Simulation summary

PET-MAD-S 1.6 (machine-learned potential) run on MoSiC2 in R3m, -2.4% (10-10) biaxial strain finished: strain-induced change in total energy = 19.64 meV/atom, mean in-plane stress σ∥ (positive = tensile) = -11.35 GPa
GGA-PBE run on Hg2Zn2S3Te in P3m1, applied [1-100]–[0001] shear of +6.75% finished: strain-induced change in total energy = 5.319 meV/atom, shear stress σs = 1.036 GPa
PET-OMAD-S (machine-learned potential) run on SiGe5N8 in Pm, -0.75% [001] uniaxial strain finished: strain-induced change in total energy = 0.493 meV/atom, axial stress under uniaxial loading (tensile positive) = -1.680 GPa
GGA-PBEsol run on AlN (aluminium nitride), +1% biaxial strain in (0001), no Poisson relaxation finished: strain-induced change in total energy = 3.190 meV/atom, mean in-plane stress σ∥ (positive = tensile) = 4.965 GPa
GGA-PBEsol run on Ga3AlN4 in Pm, +2% (001) biaxial strain finished: strain-induced change in total energy = 10.60 meV/atom, mean in-plane stress σ∥ (positive = tensile) = 7.541 GPa
GGA-PBEsol run on YAl3O6 in R3, +2.4% [0001] uniaxial strain finished: strain-induced change in total energy = 4.437 meV/atom, axial stress under uniaxial loading (tensile positive) = 6.460 GPa
MACE-MPA-0 (machine-learned potential) run on Pb8S7Se in P2/m, +1.5% (001) biaxial strain finished: strain-induced change in total energy = 2.509 meV/atom, mean in-plane stress σ∥ (positive = tensile) = 0.961 GPa
GGA-PBE run on Ca2In2O5 in Ima2, +0.5% biaxial strain in the (001) plane finished: strain-induced change in total energy = 0.446 meV/atom, mean in-plane stress σ∥ (positive = tensile) = 0.998 GPa
PET-OMAD-S (machine-learned potential) run on PtCu3Al8 in C222, -3% biaxial strain in (100), no Poisson relaxation finished: strain-induced change in total energy = 22.73 meV/atom, mean in-plane stress σ∥ (positive = tensile) = -8.774 GPa
CHGNet 0.3.0 (machine-learned potential) run on α-elemental boron, applied [1-100]–[0001] shear of +2.4% finished: strain-induced change in total energy = 1.334 meV/atom, shear stress σs = 2.224 GPa
GGA-PBEsol run on Sc3BSn in Pm-3m, +2% [111] uniaxial strain, lateral dimensions fixed finished: strain-induced change in total energy = 3.836 meV/atom, axial stress under uniaxial loading (tensile positive) = 3.274 GPa
GGA-PBE run on Ge8SiC in Imm2, applied [100]–[010] shear of +3.38% finished: strain-induced change in total energy = 2.898 meV/atom, shear stress σs = 1.305 GPa
GGA-PBE run on Te2V2O9 in Fdd2, -1% (001) biaxial strain finished: strain-induced change in total energy = 0.700 meV/atom, mean in-plane stress σ∥ (positive = tensile) = -0.544 GPa
GGA-PBEsol run on Sc4HfZrO10 in Amm2, -1.5% (001) biaxial strain finished: strain-induced change in total energy = 5.992 meV/atom, mean in-plane stress σ∥ (positive = tensile) = -4.592 GPa
rigid-ion Morse (force field) run on SnGe2SiO8 in Cmm2, -1% (001) biaxial strain finished: strain-induced change in total energy = 3.094 meV/atom, mean in-plane stress σ∥ (positive = tensile) = -5.191 GPa
GFN1-xTB (tight binding) run on Ga2SiO5 in Pnma, -2% (010) biaxial strain finished: strain-induced change in total energy = 5.703 meV/atom, mean in-plane stress σ∥ (positive = tensile) = -3.806 GPa
PET-OMAD-S (machine-learned potential) run on HfZr3 in P63/mmc, -0.8% biaxial strain in the (0001) plane finished: strain-induced change in total energy = 1.332 meV/atom, mean in-plane stress σ∥ (positive = tensile) = -1.183 GPa
SevenNet-0 (machine-learned potential) run on Hf5Al2C3 in R-3m, -1.2% biaxial strain in the (0001) plane finished: strain-induced change in total energy = 3.076 meV/atom, mean in-plane stress σ∥ (positive = tensile) = -2.584 GPa
GGA-PBE run on high-temperature clinoenstatite (magnesium metasilicate), -2% [001] uniaxial strain finished: strain-induced change in total energy = 2.517 meV/atom, axial stress under uniaxial loading (tensile positive) = -3.394 GPa
MACE-MPA-0 (machine-learned potential) run on Cs2PdI6 in Fm-3m, +2% [110] uniaxial strain finished: strain-induced change in total energy = 0.349 meV/atom, axial stress under uniaxial loading (tensile positive) = 0.123 GPa
GGA-PBEsol run on Hf2Si2PI in P4mm, +1% [001] uniaxial strain finished: strain-induced change in total energy = 0.348 meV/atom, axial stress under uniaxial loading (tensile positive) = 0.652 GPa
SevenNet-0 (machine-learned potential) run on Ge2ZrTiO6 in R3m, +1.2% [0001] uniaxial strain finished: strain-induced change in total energy = 0.536 meV/atom, axial stress under uniaxial loading (tensile positive) = 1.009 GPa
rev-vdW-DF2 run on PtNiO4 in C2/m, -3% biaxial strain in (100), no Poisson relaxation finished: strain-induced change in total energy = 27.56 meV/atom, mean in-plane stress σ∥ (positive = tensile) = -14.15 GPa
GGA-PBE run on SnO2 (tin(IV) oxide) in P3121, +1% biaxial strain in (10-10), no Poisson relaxation finished: strain-induced change in total energy = 0.454 meV/atom, mean in-plane stress σ∥ (positive = tensile) = 0.418 GPa